First-principles data

| formula | symmetry | method | width of hyperbolic range [eV] | mean interband ε2 from 800 to 2500 nm |
|---|---|---|---|---|
| rhombohedral Al12GaZn6 | R-3 | r2SCAN | 0.00 | 41 |
| hexagonal Ga3Zn2Sr | P6/mmm | r2SCAN | 0.00 | 40 |